atomic aluminum adsorbed on rhodium (211) with aluminum preadsorbed at 5.6 atoms/nm², 1.07 nm² cell / rev-vdW-DF2 / shortest bond from adsorbate Al to surface Rh: 2.46 Å / shortest bond from adsorbate Al to surface Al: 2.89 Å
Hf(NEtMe)4 adsorbed on bare wurtzite ZnO(10-10), coverage 0.54 per nm², intact / ωB97M-V//r2SCAN+rVV10 (remark: not checked against measurements) / adsorption energy (negative if bound): -4.07 eV
N2* → 2 N* on NH-precovered Mo(321) (12.6 NH/nm²), 1.11 nm² cell / harmonic transition-state theory on rev-vdW-DF2 (remark: this method missed its lab check on clean surfaces' barriers; the barrier may be too high, as the path starts above the reactants' lowest state; the layer rearranges into a higher form than its reference, and a lower one may exist) / log10 of the forward rate constant in s⁻¹ (200 °C): 2.7 / log10 of the forward rate constant in s⁻¹ (300 °C): 4.3 / log10 of the forward rate constant in s⁻¹ (400 °C): 5.4 / log10 of the backward rate constant in s⁻¹ (300 °C, per site at unit coverages): -10.9
hydrogen interstitial (H_i) in a-In-Ga-Zn-O with In:Ga:Zn = 3:2:1, mean over sites / HISS + transition-state theory with r2SCAN prefactors (remark: a learned potential made the glass; not checked against measurements; in r2SCAN it would probably ionise first at some sites) / log10 of the lowest-barrier hop's rate per second (charge -1, H moves among the metals, at 100 °C): 1.9
O vacancy with 2 N in place of 2 O beside it near the interface of Al2O3 on GaN(0001), 0.8 Å into the amorphous Al2O3 from interface 1, the Ga face, (0001), of GaN against Al2O3 / HSE06 (remark: one site in one model; involves a charge at which two N have bonded as N2 or its anion; the defect moves or rebonds away from this site; this method missed its lab check) / isotropic N-14 hyperfine coupling of the atom with the most spin (charge state +3): 20.7 MHz
aqueous [Y(C2O4)2(H2O)4]⁻, dodecahedral, singlet, ligand bound by 4 carboxyl O; ligand, in any protonation state: oxalate / ωB97M-V/SMD//B3LYP-D4 with no outer waters / lowest Wiberg bond order from Y to the ligand's carboxyl O: 0.36 / highest Wiberg bond order from Y to the ligand's carboxyl O: 0.39 / lowest Wiberg bond order from Y to water: 0.27 / highest Wiberg bond order from Y to water: 0.29
OH-terminated amorphous SiO2 (4.1 OH nm⁻²), band of the Si-O stretch of OH bonded to Si (the 3rd highest in wavenumber of 3 such; one mode per cell) at the reacting site after the step (O)2Hf(NEtMe)2* + H2O → (O)2Hf(NEtMe)(OH)* + HNEtMe (earlier: Hf(NEtMe)4 binds at O-H and loses NEtMe as HNEtMe, then the grafted group loses NEtMe as HNEtMe to another O-H), 1.5 nm² cell / GGA-PBEsol (remark: such values missed their lab check in r2SCAN+rVV10; one small patch, and a learned potential made the glass; the product may have lower forms) / harmonic wavenumber: 874 cm-1
4H-silicon carbide, P–Mg complex (P_C–Mg_Si), on the quasi-cubic site of C and the quasi-cubic site of Si, net spin 1 μB at charge 0 and 0 μB at charge -1 / HISS (remark: such barriers missed their lab check, and real ones can be far lower) / classical capture barrier from the configuration-coordinate curves (electron capture at charge 0): 2.15 eV / Marcus capture barrier (electron capture at charge 0): 2.23 eV / Marcus capture barrier (hole capture at charge -1): 0.22 eV
amorphous multicomponent oxide with In, Ga and Zn cations in a mole ratio of 3:1:1, O atom (bonded to 2 In and 2 Zn; to 2 In and 1 Zn without the defect; 3.25 Å from the defect) at an O vacancy with one H 3.6 Å away (charge -1; as H on metal; the missing O was bonded to 2 In and 1 Zn; the metals nearest to the vacant site are In at 1.6 Å, In at 2.1 Å, In at 2.2 Å, Zn at 2.6 Å and Zn at 3.1 Å) / r²SCAN (remark: not checked against measurements; a learned potential made the glass; it may ionize in a larger cell; metals trap two of the electrons, and in HSE06 such forms are almost never as stable as charge +1; without the cell's charged background, about 0.2 eV higher per unit of positive charge; with the core hole its sign may differ) / initial-state O 1s binding-energy shift (relative to its element's mean in the defect-free film): -0.20 eV / initial-state O 1s binding-energy shift (relative to the same atom without the defect): 0.22 eV
baddeleyite-type hafnium oxide, Li–Mg complex (Li_i–Mg_Hf), charge 0, spin 1/2, about C1 symmetry, nucleus: O with 1 Li at 1.97 Å and 3 Hf at 2.08 to 2.25 Å, 2.63 Å from the atom with the most spin / HSE06 (remark: this charge is never the stable one; the sign means little, as η is near 1) / quadrupole coupling eQVzz/h of ¹⁷O: 1.88 MHz / field-gradient asymmetry η: 0.93
zinc-blende SiC (3C, F-43m) with 3.12% O substitution on the Si sublattice (1.5×10²¹ dopants/cm³), periodic array of neutral dopants, at the undoped r2SCAN lattice, site symmetry mm2, no spin-orbit coupling / LAK on r2SCAN geometries (remark: not checked against measurements) / dopant scattering potential for electrons (rms matrix element times cell volume, between states 1.44 Å⁻¹ apart and 0.00 eV from the band edge): 27 eV Å³
GaAl3P4 (P-43m), Sr on Al's site, an ordered alloy, with the pure elements as reservoirs / rev-vdW-DF2 with HSE06 band edges (remark: not converged with the cell's size; not checked against measurements) / formation energy with Fermi level in mid gap: 2.02 eV / most stable charge with Fermi level in mid gap: -1 e